{"formula": "ScZnSr2O5", "sg": "Cmc21, #36", "xc": "r2SCAN", "first-neighbor distance r(Zn–O) [Å]": 1.92, "first-neighbor distance r(Sc–O) [Å]": 2.10, "first-neighbor distance r(Sr–O) [Å]": 2.47}
{"formula": "C22H34Al2N2", "sg": "P-1, #2", "xc": "r²SCAN+SOC", "energy separation of the spin-split valence bands [meV]": 0.00, "spin-splitting parameter α of the valence band [eV Å]": 0.00, "spin splitting ΔCB [meV]": 0.00, "linear spin-splitting coefficient of the conduction band [eV Å]": 0.00}
{"formula": "Ga6Y2Ba", "sg": "P6/mmm, #191", "xc": "r2SCAN", "Re εr at 633 nm wavelength": -0.78, "absorptive part ε2 of the complex permittivity for 633 nm light": 14}
{"formula": "Ca2CrReO6", "sg": "P21/c", "xc": "r²SCAN+U", "spontaneous magnetization [T]": 0.10, "spin polarisation at the Fermi level [%]": -100}
{"formula": "ZrCdCs2S4", "sg": "Fddd, #70", "xc": "r²SCAN+rVV10", "V/N [Å³/atom]": 33.6}
{"formula": "VFe2Cl8", "sg": "C2/m, #12", "xc": "HSE06", "computed energy band gap [eV]": 1.91}
{"formula": "Ru3Hf2Sc", "sg": "P4/mmm, #123", "xc": "r2SCAN", "ε2^inter(0.5 eV)": 23, "ε2^inter(0.75 eV)": 12, "ε2^inter(1 eV)": 5.8, "ε2^inter(1.25 eV)": 8.3, "ε2^inter(1.5 eV)": 19, "ε2^inter(2 eV)": 22}
{"formula": "Co4YGe2", "sg": "P42/mnm, #136", "xc": "r2SCAN", "magnetic moment [μB/atom]": 0.87}
{"formula": "MgY8", "sg": "Fmmm, #69", "xc": "r2SCAN", "magnetic moment [μB/atom]": 0.00}
{"formula": "Al6Ag", "sg": "P-1, #2", "xc": "r2SCAN", "silver 4d occupation number per atom": 9.7, "barycentre of the filled part of the Ag 4d band referenced to the Fermi energy [eV]": -6.06, "aluminum 3p occupation number per atom": 2.1, "barycentre of the filled part of the Al 3p band referenced to the Fermi energy [eV]": -4.49}
{"formula": "CuCeNTe", "sg": "P4/nmm, #129", "xc": "r2SCAN", "valence-band hole effective mass within the ab plane [m_e]": 0.46, "effective hole mass along the crystallographic c axis [m_e]": 1.0}
{"formula": "GaZn2Fe", "sg": "I4/mmm, #139", "xc": "r2SCAN", "gallium 4p occupation number per atom": 3.0, "barycentre of the filled part of the Ga 4p band referenced to the Fermi energy [eV]": -4.24}
{"formula": "AgCeSb2", "sg": "P4/nmm, #129", "xc": "r²SCAN+rVV10", "ε2^inter(0.5 eV)": 44, "ε2^inter(0.75 eV)": 20, "ε2^inter(1 eV)": 17, "ε2^inter(1.25 eV)": 16, "ε2^inter(1.5 eV)": 16, "ε2^inter(2 eV)": 17}
{"formula": "Ga4AuSr2Ge3", "sg": "P-4m2, #115", "xc": "r2SCAN", "DOS at EF [per eV per atom]": 0.31}
{"formula": "Na5WO4N", "sg": "Cmc21", "xc": "r2SCAN", "second-order elastic constant C11 [GPa]": 130, "second-order elastic constant C12 [GPa]": 47.0, "second-order elastic constant C13 [GPa]": 23.1, "second-order elastic constant C22 [GPa]": 104, "second-order elastic constant C23 [GPa]": 39.9, "second-order elastic constant C33 [GPa]": 121}
{"formula": "BSeCl", "sg": "C2/m, #12", "xc": "r²SCAN+rVV10", "electron effective mass [m_e]": 0.68}
{"formula": "PdVNb2", "sg": "P4/mmm, #123", "xc": "r2SCAN", "Re εr at 633 nm wavelength": -5.6, "absorptive part ε2 of the complex permittivity for 633 nm light": 36}
{"formula": "Ga5Ac3PbO14", "sg": "P321, #150", "xc": "r2SCAN", "electric field gradient Vzz at Pb [×10²¹ V/m²]": -8.27, "η of the EFG at Pb": 0.00, "electric field gradient Vzz at Ac [×10²¹ V/m²]": 15.5, "η of the EFG at Ac": 0.33}
{"formula": "K2Co2(SO4)3", "sg": "P212121", "xc": "r²SCAN+U", "density [g/cm^3]": 3.27}
{"formula": "EuBaLiO3", "sg": "Cmcm, #63", "xc": "r2SCAN", "energy above hull (E_hull) [meV/atom]": 0.0, "cohesive energy [eV per atom]": 5.13, "density [g/cm^3]": 6.26}
{"formula": "SnRh2Sr6", "sg": "Immm, #71", "xc": "r2SCAN", "Drude plasma frequency [eV]": 1.64, "rms Fermi velocity ⟨v_F²⟩^(1/2) [×10⁵ m/s]": 3.32, "electrical resistivity times electron MFP [×10⁻¹⁶ Ω m²]": 69.2, "minimum plasma energy ħω_p [eV]": 1.09, "ωp,max [eV]": 2.30, "electrical resistivity times electron mean free path (ρ·λ) for transport along the best axis [×10⁻¹⁶ Ω m²]": 39.7}
{"formula": "RhPdCo2O6", "sg": "R3, #146", "xc": "r²SCAN+U", "first-neighbor distance r(Co–O) [Å]": 1.92, "first-neighbor distance r(Rh–O) [Å]": 2.01, "first-neighbor distance r(Pd–O) [Å]": 2.04}
{"formula": "IrYGe", "sg": "P4/nmm, #129", "xc": "r2SCAN", "average QTAIM atomic volume of Y [Å^3]": 16.5, "average QTAIM atomic volume of Ir [Å^3]": 19.9, "average QTAIM atomic volume of Ge [Å^3]": 22.3}
{"formula": "Al4ZnAg8", "sg": "C2/m, #12", "xc": "r2SCAN", "Drude plasma frequency [eV]": 6.92, "rms Fermi velocity ⟨v_F²⟩^(1/2) [×10⁵ m/s]": 10.8, "electrical resistivity times electron MFP [×10⁻¹⁶ Ω m²]": 11.9, "minimum plasma energy ħω_p [eV]": 6.44, "ωp,max [eV]": 7.19, "electrical resistivity times electron mean free path (ρ·λ) for transport along the best axis [×10⁻¹⁶ Ω m²]": 11.2}